First-principles data

Task: estimate the transition-state theory on rev-vdW-DF2//r²SCAN+rVV10 result for the reaction O-H* + MoCl5 → O-MoCl4* + HCl on amorphous HfO2 with 6.7 OH per nm² (1.19 nm² cell, gas at 10 Pa) (remark: this method missed its lab check on sticking probabilities; one patch of a glass that a learned potential made; the saddle may be that of another motion; with estimated vibrations).
Answer: log10 of the reaction probability per collision (250 °C) 0.0

Task: estimate the transition-state theory on rev-vdW-DF2//r²SCAN+rVV10 result for the reaction Mo(C6H6)2 → Mo(C6H6)* + C6H6 on AlN(0001) with every outermost Al atom capped, 75% by NH2 and 25% by NH3 (surface cell area 1.00 nm², p = 10 Pa) (remark: this method missed its lab check on sticking probabilities; a lower path may exist; a structure isn't fully relaxed; an upper limit; from a constrained structure, not a true saddle; the polar slab has an unscreened field; with estimated vibrations).
Answer: log10 of the reaction probability per collision (250 °C) -20.0

Task: estimate the transition-state theory with Eckart tunneling on ωB97M-V//ωB97X-D3(BJ) result for the gas-phase ligand exchange WH2Cp2 + SiH2Cl2 → WHCp2Cl + SiH3Cl (remark: not checked against measurements).
Answer: log10 of the reaction probability per collision (100 °C, high-pressure limit) -25.0, log10 of the reaction probability per collision (200 °C, high-pressure limit) -20.8, log10 of the reaction probability per collision (300 °C, high-pressure limit) -18.0 and log10 of the reaction probability per collision (400 °C, high-pressure limit) -16.1

Q: What does transition-state theory on rev-vdW-DF2//r²SCAN+rVV10 give for the reaction [C4H9O3P]H* + HfCl4 → [C4H9O3P]HfCl3* + HCl at a full inhibitor layer of butylphosphonic acid (bound by BuPO3H2 + OH* → PC4H10O3* + H2O; 0.7 per nm²) on methylated a-SiO2 slab modeling SiOCH, bearing 2.8 Si-CH3 groups and 1.4 OH groups per nm² (surface cell area 1.45 nm², p = 10 Pa) (remark: not checked against measurements; no saddle was found; one patch of a glass that a learned potential made; the products lie above the transition state; the slab may have a lower form; with estimated vibrations)?
A: The log10 of the reaction probability per collision (250 °C) is 0.0.

Task: estimate the transition-state theory on rev-vdW-DF2//r²SCAN+rVV10 result for the reaction [C5H7O2]* + Ru(EtCp)2 → EtCp* + [C5H7O2]Ru(EtCp)* (Ru(EtCp)2 = bis(ethylcyclopentadienyl)ruthenium) at a full inhibitor layer of acetylacetone (enol) (bound by Hacac + OH* → C5H7O2* + H2O; 3.6 per nm²) on amorphous Al2O3 with 7.2 OH/nm² (surface cell area 1.11 nm², p = 10 Pa) (remark: not checked against measurements; a surface atom is drawn up, over an unknown barrier; from a constrained structure, not a true saddle; one patch of a glass that a learned potential made; the slab has a lower form; with estimated vibrations).
Answer: log10 of the reaction probability per collision (250 °C) -40.4

Q: What does transition-state theory with Eckart tunneling on ωB97M-V//ωB97X-D3(BJ) give for the reaction of TaBr5 with HCOOH to form Ta(HCOO)Br4 and HBr in the gas phase (remark: this method missed its lab check on rates; overstated, as the saddle lies below the reactants; another path may be far faster)?
A: The log10 of the reaction probability per collision (100 °C, high-pressure limit) is -3.6, the log10 of the reaction probability per collision (200 °C, high-pressure limit) is -3.9, the log10 of the reaction probability per collision (300 °C, high-pressure limit) is -4.0 and the log10 of the reaction probability per collision (400 °C, high-pressure limit) is -4.0.

Q: What does transition-state theory with Eckart tunneling on ωB97M-V//ωB97X-D3(BJ) give for NbCl5 + (CH3)3CNH2 → Nb((CH3)3CNH)Cl4 + HCl (protonolysis, gas phase) (remark: this method missed its lab check on rates)?
A: The log10 of the reaction probability per collision (100 °C, high-pressure limit) is -10.0, the log10 of the reaction probability per collision (200 °C, high-pressure limit) is -9.1, the log10 of the reaction probability per collision (300 °C, high-pressure limit) is -8.5 and the log10 of the reaction probability per collision (400 °C, high-pressure limit) is -8.0.

Task: estimate the transition-state theory with Eckart tunneling on ωB97M-V//ωB97X-D3(BJ) result for the gas-phase silylation HfCl4 + SiH4 → Hf(SiH3)Cl3 + HCl (remark: not checked against measurements).
Answer: log10 of the reaction probability per collision (100 °C, high-pressure limit) -31.9, log10 of the reaction probability per collision (200 °C, high-pressure limit) -25.7, log10 of the reaction probability per collision (300 °C, high-pressure limit) -21.7 and log10 of the reaction probability per collision (400 °C, high-pressure limit) -18.8

Q: What does transition-state theory on rev-vdW-DF2//r²SCAN+rVV10 give for the reaction MoCl5 → MoCl4* + Cl* at a full inhibitor layer of hexanethiol (bound by HexSH → C6H13S* + ½ H2; 5.6 per nm²), less one molecule per cell, on bare TiN(100) (1.78 nm² cell, gas at 10 Pa) (remark: not checked against measurements; from a constrained structure, not a true saddle; the inhibitors move aside, over an unknown barrier; the top may be a constrained point on the way into the layer; with estimated vibrations)?
A: The log10 of the reaction probability per collision (400 °C) is -3.9.

Task: estimate the transition-state theory on r²SCAN+rVV10 result for the reaction OH* + BuPO3H2 → O2P(OH)Bu* + H2O (BuPO3H2 = butylphosphonic acid) on amorphous MoO3 with 4.1 OH per nm² (a model of molybdenum's native oxide) (1.46 nm² cell, gas at 10 Pa) (remark: this method missed its lab check on sticking probabilities; a higher saddle may lie on the way; no saddle was found; one patch of a glass that a learned potential made; the path is probably at a poor site).
Answer: log10 of the reaction probability per collision (250 °C) -1.8

Q: What does transition-state theory with Eckart tunneling on ωB97M-V//ωB97X-D3(BJ) give for the gas-phase reaction HfCp2Cl2 + Si(OH)(NH2)3 → Hf(OSi(NH2)3)CpCl2 + CpH (second reactant: a molecular model of a silanol on nitride; surface modeled: silicon nitride) (remark: not checked against measurements; another of the model's groups binds in the highest saddle, which may lie too low)?
A: The log10 of the reaction probability per collision (100 °C, high-pressure limit) is -12.0, the log10 of the reaction probability per collision (200 °C, high-pressure limit) is -11.2, the log10 of the reaction probability per collision (300 °C, high-pressure limit) is -10.6 and the log10 of the reaction probability per collision (400 °C, high-pressure limit) is -10.2.

Task: estimate the transition-state theory on optB88-vdW//r²SCAN+rVV10 result for the reaction AlEt3 → AlEt2* + Et* (AlEt3 = triethylaluminium) on clean Ru(0001) (surface cell area 1.01 nm², p = 10 Pa) (remark: r2SCAN+rVV10 missed its lab check on sticking probabilities; an upper limit; no saddle was found).
Answer: log10 of the reaction probability per collision (250 °C) 0.0

Q: What does transition-state theory on r²SCAN+rVV10 give for the reaction MoCl5 → MoCl4* + Cl* at a full inhibitor layer of (dimethylamino)trimethylsilane (bound by SiMe3(NMe2) → SiC5H14N* + ½ H2; 0.9 per nm²) on clean NiSi(010) (Pnma setting, b the shortest axis) (surface cell area 1.13 nm², p = 10 Pa) (remark: not checked against measurements; an unconfirmed saddle; the slab has a lower form; with estimated vibrations)?
A: The log10 of the reaction probability per collision (400 °C) is 0.0.

Task: estimate the transition-state theory on rev-vdW-DF2//r²SCAN+rVV10 result for the reaction Ru(tmm)(CO)3 → Ru(tmm)(CO)2* + CO (Ru(tmm)(CO)3 = tricarbonyl(trimethylenemethane)ruthenium) at a full inhibitor layer of 3-hexyne (bound by hexyne + H* → C6H11*; 2.7 per nm²) on amorphous TiO2 with 4.1 OH/nm² (surface cell area 1.46 nm², p = 10 Pa) (remark: not checked against measurements; no saddle was found; one patch of a glass that a learned potential made; the products lie above the transition state; with estimated vibrations).
Answer: log10 of the reaction probability per collision (250 °C) -24.6

Task: estimate the transition-state theory with Eckart tunneling on ωB97M-V//ωB97X-D3(BJ) result for the gas-phase reaction Si(CH3)3(N(CH3)2) + Si(OH)(OSiH3)3 → Si(CH3)3(OSi(OSiH3)3) + HN(CH3)2 (second reactant: a molecular model of a lone silanol; surface modeled: silica) (remark: not checked against measurements).
Answer: log10 of the reaction probability per collision (100 °C, high-pressure limit) -11.7, log10 of the reaction probability per collision (200 °C, high-pressure limit) -11.1, log10 of the reaction probability per collision (300 °C, high-pressure limit) -10.7 and log10 of the reaction probability per collision (400 °C, high-pressure limit) -10.4

Q: What does transition-state theory with Eckart tunneling on ωB97M-V//ωB97X-D3(BJ) give for the homogeneous gas reaction in which SiBr4 and SiH3N(CH3)2 swap ligands to yield SiBr3N(CH3)2 and SiH3Br (remark: not checked against measurements; part of the path wasn't followed, so the barrier may be higher)?
A: The log10 of the reaction probability per collision (100 °C, high-pressure limit) is -17.2, the log10 of the reaction probability per collision (200 °C, high-pressure limit) is -15.0, the log10 of the reaction probability per collision (300 °C, high-pressure limit) is -13.5 and the log10 of the reaction probability per collision (400 °C, high-pressure limit) is -12.4.

Q: What does transition-state theory with Eckart tunneling on ωB97M-V//ωB97X-D3(BJ) give for the reaction of SiH(CH3)3 with N2H4 to form Si(CH3)3(NHNH2) and H2 in the gas phase (remark: this method missed its lab check on rates)?
A: The log10 of the reaction probability per collision (100 °C, high-pressure limit) is -27.6, the log10 of the reaction probability per collision (200 °C, high-pressure limit) is -22.9, the log10 of the reaction probability per collision (300 °C, high-pressure limit) is -19.8 and the log10 of the reaction probability per collision (400 °C, high-pressure limit) is -17.5.

Task: estimate the transition-state theory on HSE06-D3(BJ)//r²SCAN+rVV10 result for the reaction [C2H5O]* + HfCl4 → Cl* + [C2H5O]HfCl3* at a full inhibitor layer of ethanol (bound by EtOH + OH* → C2H5O* + H2O; 4.5 per nm²) on hydroxylated (-111) surface of monoclinic ZrO2, with 4.5 bridging OH groups per nm² (surface cell area 1.33 nm², p = 10 Pa) (remark: not checked against measurements; from a constrained structure, not a true saddle; with estimated vibrations).
Answer: log10 of the reaction probability per collision (250 °C) 0.0

Q: What does transition-state theory with Eckart tunneling on ωB97M-V//ωB97X-D3(BJ) give for the reaction of MoCl4 with N2H4 to form Mo(NH2NH)Cl3 and HCl in the gas phase (remark: this method missed its lab check on rates; overstated, as the saddle lies below the reactants)?
A: The log10 of the reaction probability per collision (100 °C, high-pressure limit) is -1.6, the log10 of the reaction probability per collision (200 °C, high-pressure limit) is -2.3, the log10 of the reaction probability per collision (300 °C, high-pressure limit) is -2.7 and the log10 of the reaction probability per collision (400 °C, high-pressure limit) is -2.9.

Q: What does transition-state theory with Eckart tunneling on ωB97M-V//ωB97X-D3(BJ) give for the gas-phase protolysis Cu(acac)2 + N2H4 → Cu(NH2NH)(acac) + Hacac (Hacac: acetylacetone (enol), acac: acetylacetonate) (remark: this method missed its lab check on rates)?
A: The log10 of the reaction probability per collision (100 °C, high-pressure limit) is -12.5, the log10 of the reaction probability per collision (200 °C, high-pressure limit) is -10.9, the log10 of the reaction probability per collision (300 °C, high-pressure limit) is -9.8 and the log10 of the reaction probability per collision (400 °C, high-pressure limit) is -9.0.

Q: What does transition-state theory on HSE06-D3(BJ)//r²SCAN+rVV10 give for the reaction [C4H9S]* + MoCl5 → Cl* + [C4H9S]MoCl4 at a full inhibitor layer of butanethiol (bound by BuSH + OH* → C4H9S* + H2O; 5.6 per nm²) on Cu2O(100) with 5.6 bridging OH per nm² (a model of copper's native oxide) (1.43 nm² cell, gas at 10 Pa) (remark: not checked against measurements; a higher saddle may lie on the way; a surface atom is drawn up, over an unknown barrier; from a constrained structure, not a true saddle; includes a rearrangement of the surface; its electronic state is in doubt; the top may be a constrained point on the way into the layer; with estimated vibrations)?
A: The log10 of the reaction probability per collision (400 °C) is -18.1.

Task: estimate the transition-state theory with Eckart tunneling on ωB97M-V//ωB97X-D3(BJ) result for the vapor-phase conversion of RhCl3 into RhH(NH2)Cl3 via NH3 oxidative addition (remark: this method missed its lab check on rates; a ground state's spin is unsure; needs a change of spin, so may be far slower; may be far slower at low pressure; the pair may be trapped as a complex).
Answer: log10 of the reaction probability per collision (100 °C, triplet path, high-pressure limit) -14.9, log10 of the reaction probability per collision (200 °C, triplet path, high-pressure limit) -12.6, log10 of the reaction probability per collision (300 °C, triplet path, high-pressure limit) -11.1 and log10 of the reaction probability per collision (400 °C, triplet path, high-pressure limit) -9.9

Task: estimate the transition-state theory with Eckart tunneling on ωB97M-V//ωB97X-D3(BJ) result for the gas-phase oxidative addition IrH(CO)3 + H2 → IrH3(CO)3 (remark: this method missed its lab check on rates; may be far slower at low pressure).
Answer: log10 of the reaction probability per collision (100 °C, high-pressure limit) -2.4, log10 of the reaction probability per collision (200 °C, high-pressure limit) -2.3, log10 of the reaction probability per collision (300 °C, high-pressure limit) -2.1 and log10 of the reaction probability per collision (400 °C, high-pressure limit) -2.0

Q: What does transition-state theory with Eckart tunneling on ωB97M-V//ωB97X-D3(BJ) give for the gas-phase oxidative addition Rh(acac)(cod) + HCl → RhH(acac)(cod)Cl (acac: acetylacetonate, cod: 1,5-cyclooctadiene) (remark: this method missed its lab check on rates; may be far slower at low pressure)?
A: The log10 of the reaction probability per collision (100 °C, high-pressure limit) is -12.7, the log10 of the reaction probability per collision (200 °C, high-pressure limit) is -10.9, the log10 of the reaction probability per collision (300 °C, high-pressure limit) is -9.7 and the log10 of the reaction probability per collision (400 °C, high-pressure limit) is -8.8.